DFT results

When the reaction Si-O + H2 → Si-H + H-O of one molecule with one Si-O bond in amorphous SiO2 (at one 1.64 Å bond picked for a low product, with the attacked Si bonded to 4 O, and the leaving O to 2 Si at an angle of 157° to the bond) is calculated with rev-vdW-DF2 on r2SCAN+rVV10 geometries (remark: barely checked against measurements; a learned potential made the glass; probably about 0.2 eV too low, to judge by coupled cluster on molecules), the energy of the transition state with respect to the separated reactants (free molecule and glass) is 2.35 eV and the E$_{a}$ (from the molecule's lowest state next to the bond) is 2.20 eV.
We ran optB88-vdW//r2SCAN+rVV10 on the reaction WF6 → WF5* + F* at a full inhibitor layer of aniline (bound by aniline + OH* → C6H6N* + H2O; 4.5 per nm²) on amorphous Al$_{2}$O$_{3}$ film surface with an areal OH density of 7.2/nm² (cell footprint 1.11 nm²) (remark: not checked against measurements; a higher saddle may lie on the way; one patch of a glass that a learned potential made; the slab has a lower form) and found that its E$_{TS}$ − E(separated reactants) is 2.08 eV, its transition-state energy relative to the adsorbed state is 2.50 eV and its transition-state energy difference between the inhibited and uninhibited surfaces (inhibited − uninhibited, each at its best site) is 3.37 eV.
When the reaction Ru(EtCp)2 → C14H17Ru* + H* (by C-H scission; Ru(EtCp)2 = bis(ethylcyclopentadienyl)ruthenium) at a full inhibitor layer of butanethiol (bound by BuSH → C4H9S* + ½ H2; 5.7 per nm²), less one molecule per cell, on clean (0001) surface of ruthenium (cell footprint 1.57 nm²) is calculated with rev-vdW-DF2//r2SCAN+rVV10 (remark: not checked against measurements; an unconfirmed saddle), the E$_{TS}$ − E(separated reactants) is 0.61 eV, the transition-state energy relative to the adsorbed state is 1.22 eV and the transition-state energy difference between the inhibited and uninhibited surfaces (inhibited − uninhibited, each at its best site) is 2.45 eV.
When the reaction HfCp(NMe2)3 → C11H22HfN3* + H* (by C-H scission; HfCp(NMe2)3 = (cyclopentadienyl)tris(dimethylamido)hafnium) at a full inhibitor layer of hexafluoroacetylacetone (enol) (bound by Hhfac → C5HO2F6* + ½ H2; 2.0 per nm²) on clean (110) surface of tungsten (cell footprint 1.48 nm²) is calculated with rev-vdW-DF2//r2SCAN+rVV10 (remark: not checked against measurements), the E$_{TS}$ − E(separated reactants) is -0.27 eV, the transition-state energy relative to the adsorbed state is 0.55 eV and the transition-state energy difference between the inhibited and uninhibited surfaces (inhibited − uninhibited, each at its best site) is 2.40 eV.
When the reaction MoO2Cl2 → MoO2Cl* + Cl* at a full inhibitor layer of ethanol (bound by EtOH → C2H5O* + ½ H2; 5.9 per nm²) on clean (110) surface of molybdenum (cell footprint 1.54 nm²) is calculated with rev-vdW-DF2//r2SCAN+rVV10 (remark: not checked against measurements; the inhibitors move aside, over an unknown barrier; the top may be a constrained point on the way into the layer), the E$_{TS}$ − E(separated reactants) is -0.56 eV.
We ran HSE06-D3(BJ)//r2SCAN+rVV10 on the reaction [C4H10O3P]H* + Hf(MeCp)2Me(OMe) → [C4H10O3P]Hf(MeCp)2(OMe)* + CH4 (Hf(MeCp)2Me(OMe) = methoxo(methyl)bis(methylcyclopentadienyl)hafnium) at a full inhibitor layer of butylphosphonic acid (bound by BuPO3H2 + OH* → PC4H10O3* + H2O; 3.3 per nm²) on amorphous HfO$_{2}$ film surface with an areal OH density of 6.7/nm² (cell footprint 1.19 nm²) (remark: not checked against measurements; one patch of a glass that a learned potential made) and found that its E$_{TS}$ − E(separated reactants) is 0.09 eV and its transition-state energy relative to the adsorbed state is 1.01 eV.
When the reaction Zr-O + H2O → Zr-OH + H-O of one molecule with one Zr-O bond in amorphous ZrO2 (at one 1.99 Å bond picked for a low transition state, with the attacked Zr bonded to 6 O, and the leaving O to 2 Zr at an angle of 119° to the bond) is calculated with r2SCAN+rVV10 (remark: barely checked against measurements; a learned potential made the glass; other bonds change too; probably about 0.2 eV too low, to judge by coupled cluster on molecules; the search is unsure in glasses with a metal; the attacked bond doesn't fully break), the energy of the transition state with respect to the separated reactants (free molecule and glass) is -0.38 eV and the E$_{a}$ (from the molecule's lowest state next to the bond) is 0.16 eV.
When the reaction Ta(NMe2)5 → Ta(NMe2)4* + NMe2* (Ta(NMe2)5 = pentakis(dimethylamido)tantalum) at a full inhibitor layer of acetylacetone (enol) (bound by Hacac → C5H7O2* + ½ H2; 2.7 per nm²), less one molecule per cell, on clean (111) surface of copper (cell footprint 1.48 nm²) is calculated with r2SCAN+rVV10 (remark: not checked against measurements; an unconfirmed saddle; the inhibitors move aside, over an unknown barrier), the E$_{TS}$ − E(separated reactants) is 0.73 eV, the transition-state energy relative to the adsorbed state is 1.77 eV and the transition-state energy difference between the inhibited and uninhibited surfaces (inhibited − uninhibited, each at its best site) is 0.82 eV.